{"formula": "hydroxylated monoclinic HfO₂(-111) surface (2.3 terminal OH/nm², 2.3 bridging OH/nm²)", "case": "surface Hf atom (bonded to 6 O, and to Cl of the adsorbate; 1.6 Å below the adsorbate-free surface's top heavy atom; one of 3 alike) beside reacted Si2Cl6 (split into Cl5Si2 (on Hf and O) and Cl (on Hf)), coverage 0.76 × 10¹⁴ cm⁻²", "xc": "HSE06 ΔSCF on r2SCAN+rVV10 geometries", "remark": "its lab check passed, but had no case like this; other products may be lower; less sure for a transition metal in a compound", "Hf 4f7/2 BE shift from the substrate signal [eV]": 0.23}